{"formula": "Ca2NiN2", "sg": "I4/mmm, No. 139", "xc": "HSE", "computed band gap E_g [eV]": 2.5}
{"formula": "hcp Cu", "sg": "P63/mmc", "xc": "DFT-LDA", "bulk modulus B_0 [GPa]": 198, "experimental value": "Cu (Fm-3m): bulk modulus 137.8 GPa"}
{"formula": "C6H21GaN3P", "sg": "Cc", "xc": "PET-OMAD-S+D3(BJ) (machine-learned potential)", "heat of formation [eV/atom]": -0.1}
{"formula": "Li2TaBiO6", "sg": "R3, No. 146", "case": "[0001], [11-20] shear strain component = +3%", "xc": "HSE", "computed band gap E_g [eV]": 2.9}
{"formula": "La3LuIn4", "sg": "P4/mmm, No. 123", "xc": "MGGAC", "DOS near E_F (about ±0.2 eV) [states/eV per atom]": 0.398}
{"formula": "Ba6Sr5CaMg4", "sg": "C2/m, No. 12", "case": "+2% biaxial strain in (010), no Poisson relaxation", "xc": "GGA-PBEsol", "DOS near E_F (about ±0.4 eV) [states/eV per atom]": 1.306, "average in-plane stress (σ_xx + σ_yy)/2 (tensile > 0) [GPa]": 0.553}
{"formula": "Fe2Co7Ni3", "sg": "Cm, No. 8", "xc": "EAM (force field)", "isotropic shear modulus μ (Hill approximation) [GPa]": 61.69, "isotropic Young's modulus in the Voigt–Reuss–Hill (VRH) scheme [GPa]": 165.0, "Poisson's ratio from the Hill-averaged bulk and shear moduli": 0.338, "polycrystalline longitudinal sound velocity [km/s]": 5.376, "shear sound speed (polycrystalline) [km/s]": 2.662, "Debye temperature derived from elastic moduli [K]": 398.4}
{"formula": "Li2CrBr4", "sg": "C2/m, No. 12", "case": "(010) plane strained biaxially by +1.6%", "xc": "CHGNet 0.3.0 (machine-learned potential)", "volume per atom [A^3/atom]": 25}
{"formula": "Y4SeO2", "sg": "R-3m", "case": "+0.5% biaxial strain in the (11-20) plane", "xc": "r²SCAN", "DOS near E_F (about ±0.2 eV) [states/eV per atom]": 0.432, "strain energy E_s [meV per atom]": 0.563, "average in-plane stress (σ_xx + σ_yy)/2 (tensile > 0) [GPa]": 0.912}
{"formula": "Ag", "sg": "Fm-3m", "case": "-0.75% biaxial strain in the (110) plane", "xc": "EAM (force field)", "strain energy E_s [meV per atom]": 1.072, "average in-plane stress (σ_xx + σ_yy)/2 (tensile > 0) [GPa]": -1.347}
{"formula": "HfZr2TiTe8", "sg": "P2/m, No. 10", "case": "external pressure of 2 GPa", "xc": "r²SCAN", "DOS near E_F (about ±0.4 eV) [states/eV per atom]": 0.322}
{"formula": "Cs4Ag2PAs", "sg": "Amm2, No. 38", "case": "(100) plane strained biaxially by -1.6%", "xc": "revPBE0", "computed minimum direct band gap [eV]": 2.382}
{"formula": "KBaP", "sg": "F-43m, No. 216", "case": "(110) plane strained biaxially by -1.2%", "xc": "PET-MAD-S 1.6 (machine-learned potential)", "strain energy E_s [meV per atom]": 1.488, "average in-plane stress (σ_xx + σ_yy)/2 (tensile > 0) [GPa]": -0.538}
{"formula": "CdSnZn2O4", "sg": "P2/m", "xc": "MS-B86bl", "remark": "doubtful: it includes the strain energy of another functional's geometry", "heat of formation [eV/atom]": -0.9}
{"formula": "BaMg2O3", "sg": "Immm", "xc": "r²SCAN", "heat of formation [eV/atom]": -2.9}
{"formula": "Al6MoO12", "sg": "R-3", "xc": "GGA-PBEsol", "remark": "doubtful", "electron effective mass m* [m_e]": 6.12}
{"formula": "SrClI", "sg": "C2/m, No. 12", "xc": "PBEsol+D3(BJ)", "volume per atom [A^3/atom]": 34}
{"formula": "HfZrTi2Cu4Si8", "sg": "I4mm, No. 107", "case": "[110], [001] shear strain component = +1.5%", "xc": "CHGNet 0.3.0 (machine-learned potential)", "strain energy E_s [meV per atom]": -0.781, "shearing stress (τ) [GPa]": -0.380}
{"formula": "TiPt3", "sg": "Pmmn, No. 59", "xc": "MACE-MPA-0 (machine-learned potential)", "heat of formation [eV/atom]": -0.8}
{"formula": "Ta5CoRu5Pt", "sg": "Imm2", "xc": "HSE", "volume per atom [A^3/atom]": 15}
{"formula": "ScGaWO6", "sg": "P-31c, No. 163", "xc": "rSCAN", "remark": "doubtful", "harmonic mean of the directional hole effective masses [m_e]": 2.645}
{"formula": "laitakarite (Bi4Se3)", "sg": "R-3m", "case": "-1.2% uniaxial strain along [11-20]", "xc": "HSE06+D3(BJ)", "strain energy E_s [meV per atom]": 0.802, "uniaxial stress σ (positive in tension) [GPa]": -0.746}
{"formula": "CsTmS2", "sg": "P63/mmc, No. 194", "xc": "r²SCAN", "volume per atom [A^3/atom]": 28}
{"formula": "Cu2CdSnTe4", "sg": "Aem2, No. 39", "xc": "DFT-LDA", "DOS near E_F (about ±0.4 eV) [states/eV per atom]": 0.336}
{"formula": "Sr2MgTe3", "sg": "P-3m1, No. 164", "case": "P3m1 ordered phase, 33% dissimilar pairs", "xc": "r²SCAN", "energy difference ΔE with respect to the P-3m1 arrangement having 33% dissimilar-atom pairs [meV per atom]": -0.001}
{"formula": "Pd5Ag2S", "sg": "I4mm, No. 107", "xc": "GGA-PBEsol", "stiffness matrix element C33 [GPa]": 260.0, "stiffness matrix element C44 [GPa]": 37.30, "Poisson's ratio from the Hill-averaged bulk and shear moduli": 0.380}
{"formula": "C4N5Te3", "sg": "P-1", "case": "at 4.5 GPa", "xc": "TM", "DOS near E_F (about ±0.4 eV) [states/eV per atom]": 0.201}
{"formula": "W2AuAl", "sg": "I4/mmm, No. 139", "xc": "SCAN+rVV10", "volume per atom [A^3/atom]": 15}
{"formula": "Ag2SiS2Se", "sg": "Imm2", "xc": "PET-OMAD-S (machine-learned potential)", "remark": "without LO-TO splitting", "top zone-centre optical mode [cm-1]": 552}
{"formula": "Pb2SeBr2", "sg": "R-3m, No. 166", "case": "uniaxial strain ε = -1.2% along [1-100]", "xc": "r²SCAN+rVV10", "electron effective mass m* [m_e]": 0.28}
{"formula": "Fe2P2O7", "sg": "C2/m, No. 12", "case": "ε = +1% along [010], all other strain components zero", "xc": "r²SCAN", "remark": "doubtful: this method may have relaxed the cell to another structure than the given one", "computed band gap E_g [eV]": 0.2}
{"formula": "BaSrF2", "sg": "R-3m, No. 166", "xc": "DFT-LDA", "bulk modulus B_0 [GPa]": 55}